DFT results

* Fe3 Ga1 Ta2 (P63/mmc): GGA-PBEsol transverse speed of sound in a polycrystal 3.012 km/s, elastic Debye temperature 424.1 K